Simulation summary

According to r²SCAN, VPd12Bi3 (P4/mmm) has an E_form of -0.2 eV atom⁻¹.
According to r²SCAN, Pd6AuZn2 (#69) has an E_form of -0.3 eV atom⁻¹.